When a sheet of claudetite (As2O3) (space group P21/c) (1 layer) is calculated with PBE+D3(BJ), the energy of cleavage is 0.30 J/m².

When a sheet of ZrTiSe3Te (space group Pm) (2 layers) is calculated with PBE+D3(BJ), the energy of cleavage is 0.53 J/m².

We ran PBE+D3(BJ) on a free-standing 2D crystal of trigonal As1 I1 Ir1 (space group P3m1) (2 layers) and found that its energy of cleavage is 0.83 J/m².

We ran MACE-MPA-0+D3(BJ) (machine-learned potential) on a sheet of 4H-SnS2 (space group P63mc) (2 layers) and found that its energy of cleavage is 0.37 J/m².

When a free-standing 2D crystal of 2H-molybdenum(IV) telluride (2 layers) is calculated with LDA, the energy of cleavage is 0.25 J/m².

When a free-standing 2D crystal of Janus SnSSe (space group P3m1) (5 layers) is calculated with PET-OMat-S+D3(BJ) (machine-learned potential), the energy of cleavage is 0.35 J/m².

When a free-standing 2D crystal of monoclinic S4 Sn1 Ta1 (space group P2/m) (3 layers) is calculated with optB88-vdW, the energy of cleavage is 0.46 J/m².

When a free-standing 2D crystal of trigonal Pt3 Se4 Te2 (space group P3m1) (1 layer) is calculated with PBE+D3(BJ), the energy of cleavage is 0.83 J/m².